Computed values

Crystal	Case	Theory	Remark	Result
the reaction AlH3(N(CH3)3)* → AlH2(N(CH3)3)* + H* on Al-terminated Al3Ta(110) precovered with 17.2 Al per nm²	1.4 nm² cell	optB88-vdW//rev-vdW-DF2	the same calculation in rev-vdW-DF2 missed its lab check on clean surfaces' barriers	E_a from the adsorbed reactant 0.31 eV; saddle-point energy with respect to the gaseous reactant -0.43 eV
RuF₂(a) → RuF(a) + F(a) on RuAl(110)-Al/Ru	-	RPBE//rev-vdW-DF2	-	E_a from the adsorbed reactant 0.59 eV
reaction Ti(NH3)CpCl* → Ti(NH2)CpCl* + H* on N/Ti-terminated TiN(100)	-	RPBE//rev-vdW-DF2	-	E_a from the adsorbed reactant 0.52 eV
the reaction CH3CH2OH* → CH3CHOH* + H* on Mo(110) precovered with 3.6 PF3 per nm²	1.12 nm² cell	RPBE//rev-vdW-DF2	-	E_a from the adsorbed reactant 1.05 eV; reverse activation energy relative to the separately adsorbed products 0.77 eV; change in apparent activation energy relative to the clean surface, both measured from the gas phase -0.07 eV
reaction Ti(N(CH3)2)3(Cp)* → Ti(N(CH3)2)3* + (Cp)* on Si-terminated C54-TiSi2(111) precovered with 4.4 I per nm²	lateral cell area: 1.82 nm²	optB88-vdW//rev-vdW-DF2	the same calculation in rev-vdW-DF2 missed its lab check on clean surfaces' barriers; the layer rearranges into a higher form than its reference, and a lower one may exist; only an estimate, as no saddle converged	E_a from the adsorbed reactant 1.39 eV; saddle-point energy with respect to the gaseous reactant 0.57 eV
the reaction SiBr(CH3)3* → SiBr(CH3)2* + CH3* on W(110)	-	optB88-vdW//rev-vdW-DF2	the same calculation in rev-vdW-DF2 missed its lab check; only an estimate, as no saddle converged; further bonds break past the saddle; the top lies below the separated reactants or products	E_a from the adsorbed reactant 0.59 eV; saddle-point energy with respect to the gaseous reactant -0.25 eV
reaction IrCl(CO)3* → Ir(CO)3* + Cl* on Si-terminated IrSi(011) (axes b < a < c) precovered with 3.8 N(CH3)2 per nm²	lateral cell area: 1.57 nm²	rev-vdW-DF2	this method missed its lab check on clean surfaces' barriers; it may split as it lands	E_a from the adsorbed reactant 0.04 eV
surface reaction Hf(NH₃)Br₂(ads) → Hf(HBr)(NH₂)Br(ads) on HfN(100) with Hf/N termination	-	RPBE//rev-vdW-DF2	only an estimate, as no saddle converged	E_a from the adsorbed reactant 1.61 eV
CH₃NCH* fragmentation step giving CH₃N* + CH* on a CoSi₂(110) slab with an Co/Si mixed termination	-	r2SCAN+rVV10//rev-vdW-DF2	the same calculation in rev-vdW-DF2 missed its lab check	E_a from the adsorbed reactant 1.02 eV
elementary step MoBr₄* → MoBr₃* + Br* on Si-terminated MoSi₂(112) (tetragonal phase) at an initial Br* coverage of 6.5 nm⁻²	lateral cell area: 1.24 nm²	rev-vdW-DF2	this method missed its lab check on clean surfaces' barriers; the surface itself rearranges; the layer has a lower arrangement that the search missed; the saddle has no imaginary mode on a rigid slab; the layer rearranges into a higher form than its reference, and a lower one may exist; getting through the layer probably has a higher barrier	E_a from the adsorbed reactant 1.45 eV
the reaction C2H4* → 2 CH2* on Al-terminated D023-ZrAl3(110)	-	r2SCAN+rVV10//rev-vdW-DF2	the same calculation in rev-vdW-DF2 missed its lab check	E_a from the adsorbed reactant 1.71 eV; saddle-point energy with respect to the gaseous reactant 0.63 eV
the reaction Ir(C2H4)2(acac)* → Ir(C2H4)(acac)* + C2H4* on Ir(111) precovered with 2.5 acac per nm²	1.61 nm² cell, acac: acetylacetonate	r2SCAN+rVV10//rev-vdW-DF2	the same calculation in rev-vdW-DF2 missed its lab check on clean surfaces' barriers; the barrier may be far too high, as the path may not begin at the reactant's lowest pose	E_a from the adsorbed reactant 1.27 eV; saddle-point energy with respect to the gaseous reactant 0.17 eV
elementary step Si₂Cl₆* → SiCl₂SiCl₃* + Cl* on the Si termination of TaSi₂(101̄2) at 6.5 nm⁻² Br precoverage	surface cell area 1.53 nm²	RPBE//rev-vdW-DF2	the barrier may be too high, as the path starts above the reactants' lowest state; the layer rearranges into a higher form than its reference, and a lower one may exist; DFT didn't follow the whole path; the reactant is unbound in this method, so this means little	E_a from the adsorbed reactant 3.39 eV
reaction MoCl* → Mo* + Cl* on Si-terminated Mo₃Si(110) precovered with 5.9 Si per nm²	lateral cell area: 1.35 nm²	rev-vdW-DF2	this method missed its lab check on clean surfaces' barriers; the surface itself rearranges; the top lies below the separated reactants or products	E_a from the adsorbed reactant 0.32 eV; change in apparent activation energy relative to the clean surface, both measured from the gas phase -0.35 eV
reaction Ru(Me-amd)2(CO)2* → Ru(CH3NC(CH3)NCH2)(Me-amd)(CO)2* + H* on Ru(0001) precovered with 5.7 CO per nm²	1.59 nm² cell, Me-amd: N,N'-dimethylacetamidinate	RPBE//rev-vdW-DF2	the reactant is unbound in this method, so this means little	E_a from the adsorbed reactant 0.62 eV
the reaction CH3N(CH2)NH* → CH3N(CH)NH* + H* on Pt(111)	-	RPBE//rev-vdW-DF2	-	E_a from the adsorbed reactant 0.28 eV
*Al(CH₃)Cl₂ → *Al(CH₃)Cl + *Cl on Ni₂Al₃(101̄1) (Al-terminated)	-	optB88-vdW//rev-vdW-DF2	the same calculation in rev-vdW-DF2 missed its lab check	E_a from the adsorbed reactant 0.38 eV; saddle-point energy with respect to the gaseous reactant -2.07 eV
the reaction SiH2Cl2* → SiHCl2* + H* on Si-terminated NiSi2(111) precovered with 1.7 PF3 per nm²	1.15 nm² cell	RPBE//rev-vdW-DF2	an adsorbed state may be short-lived; the reactant is unbound in this method, so this means little	E_a from the adsorbed reactant 0.60 eV
the reaction cyclo[C(CH3)(SiCl3)CHCHCHCH]* → (MeCp)* + SiCl3* on Si-terminated HfSi(210) (axes b < c < a)	-	r2SCAN+rVV10//rev-vdW-DF2	the same calculation in rev-vdW-DF2 missed its lab check	E_a from the adsorbed reactant 1.11 eV; saddle-point energy with respect to the gaseous reactant -0.16 eV
the reaction Ni(acac)2* → Ni(CH3C(O)CHC(CH2)O)(acac)* + H* on Al-terminated NiAl(100)	acac: acetylacetonate	RPBE//rev-vdW-DF2	-	E_a from the adsorbed reactant 0.92 eV; saddle-point energy with respect to the gaseous reactant -2.85 eV
Si₃H₈* → SiH₃SiH₂SiH₂* + H* step on the Si-terminated RhSi(011) slab (MnP prototype, axes b < a < c)	-	optB88-vdW//rev-vdW-DF2	the same calculation in rev-vdW-DF2 missed its lab check; it probably has a faster way to split	E_a from the adsorbed reactant 0.01 eV; saddle-point energy with respect to the gaseous reactant -0.87 eV
scission of surface-bound CCO into surface-bound CO and a carbon adatom on Rh(100)	-	optB88-vdW//rev-vdW-DF2	the same calculation in rev-vdW-DF2 missed its lab check	E_a from the adsorbed reactant 0.51 eV
step ZrBr* → Zr* + Br* on ZrSi₂(021) (Si termination, axes c < a < b)	-	r2SCAN+rVV10//rev-vdW-DF2	the same calculation in rev-vdW-DF2 missed its lab check	E_a from the adsorbed reactant 1.26 eV
the reaction AlH(CH3)2* → AlH(CH3)* + CH3* on Al/Co-terminated CoAl(110) precovered with 6.6 CO per nm²	0.91 nm² cell	r2SCAN+rVV10//rev-vdW-DF2	the same calculation in rev-vdW-DF2 missed its lab check on clean surfaces' barriers; the energy of spin polarization is rev-vdW-DF2's; the layer rearranges into a higher form than its reference, and a lower one may exist; the slab's lower magnetic state isn't used	E_a from the adsorbed reactant 0.81 eV; reverse activation energy relative to the separately adsorbed products 1.41 eV; saddle-point energy with respect to the gaseous reactant -1.58 eV
reaction Ti(cyclo[CCHCHCHCHCH])(C6H6)* → Ti(C6H6)* + cyclo[CCHCHCHCHCH]* on Si-terminated TiSi(210) (axes b < c < a)	-	rev-vdW-DF2	this method missed its lab check; an adsorbate's ring lies on the surface, and has nearly left its metal; the saddle has no imaginary mode on a rigid slab	E_a from the adsorbed reactant 0.35 eV
the reaction Al(Me-amd)Cl2* → AlCl2* + Me-amd* on Al/Cu-terminated θ-CuAl2(101)	Me-amd: N,N'-dimethylacetamidinate	RPBE//rev-vdW-DF2	-	E_a from the adsorbed reactant 0.37 eV; saddle-point energy with respect to the gaseous reactant 0.29 eV
elementary step Co(CH₂CHCH₂)(CO)₃* → Co(CH₂CHCH)(CO)₃* + H* on CoSi(100) (Co/Si termination, CH₂CHCH₂ precoverage 2.6 nm⁻²)	lateral cell area: 1.56 nm²	r2SCAN+rVV10//rev-vdW-DF2	the same calculation in rev-vdW-DF2 missed its lab check on clean surfaces' barriers; the slab's lower magnetic state isn't used	E_a from the adsorbed reactant 0.73 eV; change in apparent activation energy relative to the clean surface, both measured from the gas phase 0.56 eV
reaction H₂* → 2 H* on Si-terminated tetragonal WSi₂(112) precovered with 12.1 O per nm²	lateral cell area: 1.24 nm²	rev-vdW-DF2	this method missed its lab check on clean surfaces' barriers; the surface itself rearranges; the barrier may be too high, as the path starts above the reactants' lowest state; the layer rearranges into a higher form than its reference, and a lower one may exist; may include a further rebuilding of the surface	E_a from the adsorbed reactant 0.92 eV
dissociation of adsorbed AlH(CH₃)₂I into adsorbed AlH(CH₃)I and CH₃ on Al/Cu-terminated η2-CuAl(001) (axis setting b < c < a)	-	RPBE//rev-vdW-DF2	the saddle is mainly another motion than the bond's breaking	E_a from the adsorbed reactant 0.86 eV
elementary step SiH₂Cl₂* → SiH₂Cl* + Cl* on the F-precovered (5.1 per nm²) Si-terminated PtSi(011) surface, axes b < a < c	lateral cell area: 1.58 nm²	RPBE//rev-vdW-DF2	the reactant is unbound in this method, so this means little	E_a from the adsorbed reactant 2.47 eV
CH₄* → CH₃* + H* on Al/Rh-terminated RhAl(110) with 7.9 CH₃/nm² preadsorbed	lateral cell area: 1.01 nm²	rev-vdW-DF2	this method missed its lab check on clean surfaces' barriers	E_a from the adsorbed reactant 1.94 eV; reverse activation energy relative to the separately adsorbed products 0.48 eV; saddle-point energy with respect to the gaseous reactant 1.82 eV; change in apparent activation energy relative to the clean surface, both measured from the gas phase 1.13 eV